formula & system & theory & remark & reaction energy without zero-point or thermal corrections [eV] & reaction free energy at 200 °C with each gas at 1 bar [eV] & reaction free energy at 300 °C with each gas at 1 bar [eV] & reaction free energy at 400 °C with each gas at 1 bar [eV] \\
\hline
the reaction RuCp2(g) → Ru(s) + 5 C2H2(g) & - & RPBE//rev-vdW-DF2 & this method missed its lab check, putting depositions too far uphill & 9.69 & 5.86 & 5.15 & 4.44 \\
reaction Ir(C2H4)2(acac)(g) + 35/4 O2(g) → Ir(s) + 7 CO2(g) + 2 CO(g) + 4 H2(g) + 7/2 H2O(g) & acac: acetylacetonate & rev-vdW-DF2 & this method missed its lab check, putting depositions too far uphill & -33.57 & -38.36 & -39.21 & -40.08 \\
reaction MoF5(g) + 5/2 chd(g) → Mo(s) + 5/2 C6H6(g) + 5 HF(g) & chd: 1,3-cyclohexadiene & optB88-vdW//rev-vdW-DF2 & this method missed its lab check, putting depositions too far uphill & 0.47 & -2.00 & -2.48 & -2.97 \\
the reaction Co(EtCp)2(g) → Co(s) + 5/3 cyclo[C(CHCH3)CHCHCHCH](g) + 7/6 C2H4(g) & - & optB88-vdW//rev-vdW-DF2 & this method missed its lab check, putting depositions too far uphill & 1.90 & 0.23 & -0.08 & -0.39 \\
the reaction 2 CoH(PF3)4(g) + 9 Al(N(CH3)2)3(g) → Co2Al9(s) + 8 PF3(g) + 27 CH3NCH2(g) + 29/2 H2(g) & - & RPBE//rev-vdW-DF2 & this method missed its lab check, putting depositions too far uphill & 30.95 & -2.20 & -8.00 & -13.81 \\
the reaction Ti(N(CH3)2)2Cl2(g) + 11/3 Al(C2H5)3(g) → Al3Ti(s) + 2/3 AlCl3(g) + 2 CH3NCH2(g) + 11 C2H4(g) + 13/2 H2(g) & - & rev-vdW-DF2 & this method missed its lab check, putting depositions too far uphill & 12.30 & 0.93 & -1.04 & -3.00 \\
reaction chd(g) → 4 C(s) + 2 CH4(g) & chd: 1,3-cyclohexadiene & r2SCAN+rVV10//rev-vdW-DF2 & not checked against measurements & -2.76 & -3.33 & -3.44 & -3.53 \\
reaction TiCpCl3(g) + Si2Cl6(g) + 7 H2(g) → TiSi2(s) + 5/2 C2H4(g) + 9 HCl(g) & - & optB88-vdW//rev-vdW-DF2 & this method missed its lab check, putting depositions too far uphill & 8.11 & 6.21 & 5.76 & 5.32 \\
the reaction RhH(CO)4(g) + 9/2 O3(g) → Rh(s) + 4 CO2(g) + 9/2 O2(g) + 1/2 H2O(g) & - & RPBE//rev-vdW-DF2 & this method missed its lab check, putting depositions too far uphill & -17.88 & -19.59 & -19.99 & -20.37 \\
reaction Co(CH2CHCH2)(CO)3(g) + 2 SiH4(g) → CoSi2(s) + 3/2 C2H2(g) + 3 CO(g) + 5 H2(g) & - & RPBE//rev-vdW-DF2 & this method missed its lab check, putting depositions too far uphill & 4.08 & -0.47 & -1.29 & -2.13 \\
reaction RhCp(CO)2(g) + 2 Al(CH3)2Cl(g) → RhAl(s) + Al(CH3)Cl2(g) + CpH(g) + 3/2 C2H2(g) + 2 CO(g) + 5/2 H2(g) & - & rev-vdW-DF2 & this method missed its lab check, putting depositions too far uphill & 4.14 & 0.68 & 0.09 & -0.50 \\
the reaction 2 Ir(CH2CHCH2)(CO)3(g) + 9 AlH(CH3)2(g) → Ir2Al9(s) + 12 C2H2(g) + 6 CO(g) + 49/2 H2(g) & - & rev-vdW-DF2 & this method missed its lab check, putting depositions too far uphill & 29.31 & 8.05 & 4.48 & 0.88 \\
the reaction RhH(PF3)4(g) + 2 SiH2I2(g) → RhSi(s) + SiI4(g) + 4 PF3(g) + 5/2 H2(g) & - & rev-vdW-DF2 & this method missed its lab check, putting depositions too far uphill & 0.10 & -3.06 & -3.65 & -4.24 \\
reaction Ta((CH3)3CN)(N(CH3)2)3(g) + 2 SiH4(g) → TaSi2(s) + CH3C(CH2)CH3(g) + 2 CH3NCH2(g) + 2 HCN(g) + 15/2 H2(g) & - & r2SCAN+rVV10//rev-vdW-DF2 & this method missed its lab check, putting depositions too far uphill & 7.17 & -0.13 & -1.40 & -2.68 \\
PtF$_{6}$/SiH$_{3}$Cl process 2 PtF$_{6}$ (gas) + 4 SiH$_{3}$Cl (gas) -> Pt$_{2}$Si (solid) + 3 SiF$_{4}$ (gas) + 4 H$_{2}$ (gas) + 4 HCl (gas) & - & RPBE//rev-vdW-DF2 & this method missed its lab check, putting depositions too far uphill & -30.44 & -32.98 & -33.48 & -33.99 \\
the reaction 3/2 NiAl(s) + Ni(EtCp)2(g) → 1/2 Ni5Al3(s) + 19/2 C(s) + 9/2 CH4(g) & - & optB88-vdW//rev-vdW-DF2 & this method missed its lab check, putting depositions too far uphill & -6.22 & -8.25 & -8.62 & -8.97 \\
reaction Ir(C2H4)2Cp(g) + 2 Al(CH3)3(g) → IrAl(s) + AlCp(g) + 7/2 C2H4(g) + 3 CH4(g) & - & RPBE//rev-vdW-DF2 & this method missed its lab check, putting depositions too far uphill & -2.02 & -4.55 & -5.05 & -5.54 \\
the reaction 2 Al(CH3CH(CH2)CH3)3(g) + Ni(Me-amd)2(g) → Ni(s) + 2 Al(CH3CH(CH2)CH3)2(Me-amd)(g) + 2 CH3C(CH2)CH3(g) + H2(g) & Me-amd: N,N'-dimethylacetamidinate & r2SCAN+rVV10//rev-vdW-DF2 & this method missed its lab check, putting depositions too far uphill & -2.54 & -4.07 & -4.34 & -4.62 \\
reaction MoO2Br2(g) + 5 SiH3CH3(g) → MoSi2(s) + SiBr2(g) + 2 SiO(g) + 15/2 H2(g) + 5 CH3(g) & - & r2SCAN+rVV10//rev-vdW-DF2 & this method missed its lab check, putting depositions too far uphill & 12.62 & 5.94 & 4.74 & 3.53 \\
the reaction 3 Ir(acac)(CO)2(g) + 10 SiH2I2(g) → Ir3Si5(s) + 3 CH3C(O)CHCCH2(g) + 5 SiI4(g) + 3/2 CO2(g) + 9/2 CO(g) + 10 H2(g) + 3/2 H2O(g) & acac: acetylacetonate & r2SCAN+rVV10//rev-vdW-DF2 & this method missed its lab check, putting depositions too far uphill & 2.75 & -5.26 & -6.73 & -8.22 \\
reaction 1/2 NiSi(s) + Si2Cl6(g) → 1/2 NiSi2(s) + 3/2 SiCl4(g) & - & rev-vdW-DF2 & not checked against measurements & -0.10 & -0.37 & -0.42 & -0.46 \\
reaction PtSi(s) + Pt(CH2CHCH2)2(g) → Pt2Si(s) + 7/2 C(s) + 5/2 CH4(g) & - & r2SCAN+rVV10//rev-vdW-DF2 & this method missed its lab check, putting depositions too far uphill & -5.20 & -5.99 & -6.15 & -6.29 \\
reaction TiSi2(s) + SiCl4(g) → 3 Si(s) + TiCl4(g) & - & rev-vdW-DF2 & this method missed its lab check, putting depositions too far uphill & -0.27 & -0.35 & -0.36 & -0.38 \\
the reaction 14 Mo(s) + Mo(CO)6(g) → 6 Mo2C(s) + 3 MoO2(s) & - & RPBE//rev-vdW-DF2 & this method missed its lab check, putting depositions too far uphill & -7.84 & -6.15 & -5.75 & -5.36 \\
reaction [NiCl2]2(g) + 4 SiHCl3(g) → Ni2Si(s) + 3 SiCl4(g) + 4 HCl(g) & - & optB88-vdW//rev-vdW-DF2 & this method missed its lab check, putting depositions too far uphill & -2.87 & -3.52 & -3.65 & -3.77 \\
reaction 3 RuSi(s) + Ru(acac)2(CO)2(g) → 3 SiO2(s) + 4 Ru(s) + 17/2 C(s) + 7/2 CH4(g) & acac: acetylacetonate & RPBE//rev-vdW-DF2 & this method missed its lab check, putting depositions too far uphill & -11.25 & -11.94 & -12.04 & -12.13 \\
reaction 7 TiSi(s) + SiH3N(CH3)2(g) → 4 TiSi2(s) + 2 TiC(s) + TiN(s) + 9/2 H2(g) & - & r2SCAN+rVV10//rev-vdW-DF2 & not checked against measurements & -2.02 & -4.55 & -4.92 & -5.30 \\
reaction Ni(acac)2(g) + 4 SiH2I2(g) → NiSi2(s) + 2 CH3C(O)CHCCH2(g) + 2 SiI2(g) + H2(g) + 2 H2O(g) + 4 HI(g) & acac: acetylacetonate & optB88-vdW//rev-vdW-DF2 & this method missed its lab check, putting depositions too far uphill & 7.61 & 2.85 & 1.95 & 1.04 \\
reaction 2 TiI4(g) + SiCl4(g) + 4 H2(g) → TiSi(s) + TiCl4(g) + 8 HI(g) & - & RPBE//rev-vdW-DF2 & this method missed its lab check, putting depositions too far uphill & 5.33 & 3.62 & 3.31 & 3.01 \\
reaction 7/3 IrAl(s) + IrCl(CO)3(g) → Al2O3(s) + 1/3 AlCl3(s) + 10/3 Ir(s) + 3 C(s) & - & optB88-vdW//rev-vdW-DF2 & this method missed its lab check, putting depositions too far uphill & -9.68 & -8.01 & -7.68 & -7.35 \\
reaction RuCp2(g) + SiCl4(g) + 7 H2(g) → RuSi(s) + 5 C2H4(g) + 4 HCl(g) & - & RPBE//rev-vdW-DF2 & this method missed its lab check, putting depositions too far uphill & 0.67 & 0.29 & 0.06 & -0.14 \\
reaction Cu(acac)2(g) + 4 AlH3(N(CH3)3)(g) → CuAl2(s) + 2 AlH2(acac)(g) + 4 N(CH3)3(g) + 4 H2(g) & acac: acetylacetonate & rev-vdW-DF2 & this method missed its lab check, putting depositions too far uphill & -3.82 & -7.05 & -7.67 & -8.29 \\